Computed values

With r²SCAN, we obtain for the point defect Fe_Al in wurtzite AlN (charge state +1, 4 unpaired electrons) an off-centre shift of iron relative to the lattice site of 0.03 Å.